Simulation summary

Crystal & Case & Method & Remark & Result \\
\hline
methylated amorphous SiO$_{2}$ with 2.8 × 10¹⁴ Si-CH$_{3}$/cm² and 1.4 × 10¹⁴ OH/cm² (SiOCH model) & reaction O-[C5H10F3Si]* + Ru(EtCp)2 → O-Ru(EtCp)* + [C5H10F3Si]EtCp (Ru(EtCp)2 = bis(ethylcyclopentadienyl)ruthenium) at a full inhibitor layer of (dimethylamino)dimethyl(3,3,3-trifluoropropyl)silane (bound by SiMe2(C2H4CF3)(NMe2) + H* → SiC5H10F3* + C2H7N; 0.7 per nm²), cell footprint 1.45 nm² & r2SCAN+rVV10 & not checked against measurements; one patch of a glass that a learned potential made; the slab may have a lower form & reaction energy (from the separated reactants to the adsorbed products) 2.43 eV; reaction energy (from the separated reactants to the separated products) 3.70 eV \\
HCOOH on Ru(0001) in the presence of preadsorbed EtCp (1.3 ligands/nm²) & 1.59 nm² of surface per periodic cell & RPBE//rev-vdW-DF2 & the same calculation in rev-vdW-DF2 missed its lab check on clean surfaces; the clean surface's cell may differ in width & change in adsorption energy from the clean surface (positive if weaker) 0.18 eV \\